First-principles data

RPBE gives zirconium in P6_3/mmc, no. 194 (in shear on (0001) along [2-1-10], other stresses relaxed) (remark: the same calculation in r2SCAN missed its lab check) an ideal shear strength (first maximum of the true stress) of 3.13 GPa. r2SCAN+rVV10 gives the etch step SF4(g) → F (on 3 La) + SF3 (on 2 La and 1 O), with the surface's La-O formed (SF4 breaking its S-F bond) on clean hexagonal La2O3(0001) (1.20 nm² cell) (remark: the adsorbed state is a chemically bound adduct; the path starts from an adduct) a zero-point contribution to the adsorption energy of the reactant of 0.01 eV. r2SCAN ΔSCF on r2SCAN+rVV10 geometries gives an O atom (bonded to C and Ti, and to Ir of the surface; one of 3 alike) of intact adsorbed Ti(OiPr)4 on uncovered (111) face of iridium (coverage 0.63 per nm²) (remark: not checked against measurements) a core-level O 1s binding-energy shift (relative to O bonded to C and Ti in gaseous Ti(OiPr)4, after adding the adsorbate-free surface's work function) of 0.62 eV, an initial-state part of the O 1s shift (relative to O bonded to C and Ti in gaseous Ti(OiPr)4, after adding the adsorbate-free surface's work function) of 3.00 eV and a final-state (screening) part of the O 1s shift (relative to O bonded to C and Ti in gaseous Ti(OiPr)4, after adding the adsorbate-free surface's work function) of -2.38 eV. PBEsol ΔSCF on r2SCAN geometries predicts that a complex of an As-site vacancy and H in an interstitial position in cubic aluminium arsenide (charge 0, atom: Al with 1 H at 1.84 Å and 3 As at 2.43 to 2.53 Å, 1.8 Å from the defect) (remark: such values missed their lab check, which had only other elements; one k-point can split like atoms by about 0.3 eV) has an EB(Al 2p) − EB(Al 2p, perfect crystal) of 0.45 eV. r2SCAN+rVV10 gives Be-Sn codoped zincblende AlN with 12.5% and 12.5% of the cations replaced, respectively (stress-free, one quasi-random Al36Be6Sn6N48 cell) an ECN of N of 3.9 and a d_mean(N), bond length of 1.897 angstrom. optB88-vdW//rev-vdW-DF2 predicts that dissociation of adsorbed SiH4 into SiH3* and H* on Si-terminated NiSi2(111) bearing 7.8 CO per nm² (1.15 nm² cell) (remark: the same calculation in rev-vdW-DF2 missed its lab check on clean surfaces' barriers; the layer has a lower arrangement that the search missed; counts from the reactant's rearranged layer; the top may be too high, as its layer is in a higher form than the reactant's; the layer is metastable; only an estimate, as no saddle converged; it binds differently on the clean surface) has a TS energy shift, covered minus clean surface, gas-referenced of -0.35 eV. LAK on r2SCAN geometries predicts that a Ga atom (bonded to 5 O at 1.86 to 2.13 Å) in a-GaZnO (Ga:Zn = 5:1) (defect-free, quenched sample 6) (remark: such values missed their lab check; a learned potential made the glass) has a gallium-71 quadrupolar coupling C_Q of -20.0 MHz. rev-vdW-DF2 gives an ordered monolayer of the carboxylic acid C19H38O2 (R-COOH → RCOO* + H*, R = octadecyl, H* on a surface anion) on bare RuO2(110) (5.1 molecules per nm², 2 per cell) (remark: not checked against measurements; r2SCAN+rVV10's magnetism here may be an artefact) a work function of the bare surface of 5.68 eV. optB88-vdW//rev-vdW-DF2 predicts that the reaction AlH(CH3)2* → Al(CH3)2* + H* on Al-terminated Al3Ti(110) precovered with 15.0 F per nm² (1.4 nm² cell) (remark: the same calculation in rev-vdW-DF2 missed its lab check on clean surfaces' barriers; the layer has a lower arrangement that the search missed; the saddle has no imaginary mode on a rigid slab; the surface itself rearranges; may include a further rebuilding of the surface; any barrier to entering the layer is left out) has a TS energy vs. gas-phase reactant of -0.95 eV. rev-vdW-DF2 predicts that the reaction Ru(dmbd)(CO)3* → Ru(CH3C(CH)C(CH2)CH3)(CO)3* + H* on Ru(10-15) precovered with 5.9 O per nm² (1.69 nm² cell, dmbd: 2,3-dimethylbutadiene) (remark: this method missed its lab check on clean surfaces' barriers; the search may have missed a lower arrangement of the layer) has a barrier height from the adsorbed reactant to the transition state of 1.26 eV and a TS energy vs. gas-phase reactant of -1.98 eV. LDA on r2SCAN+rVV10 geometries gives a vacuum-separated HfO2 (010) slab containing 6 cation planes and constructed from the antipolar orthorhombic structure (space group Pbca) (indexed on a 10.0 × 5.2 × 5.0 Å cell, with 2 HF taken up on each face per 50 Å² cell) (remark: not checked against measurements; sensitive to the arrangement of H) an absolute vacuum-level difference between the two surfaces of 0.01 eV. rev-vdW-DF2 gives the band of the skeletal bend at Mo bonded to Cl, two O and Si (mixed with the motion of the slab's own bonds; one mode per cell) at the reacting site after the step Si-H* + MoO2Cl2 → Si-MoO2Cl* + HCl on Si(111) slab with a single H atom adsorbed on every top-layer atom (1.2 nm² cell) (remark: not checked against measurements; the product may have lower forms; less sure, as it couples to atoms that were held) an IR intensity per cell with the field normal to the surface of 0.2 km/mol.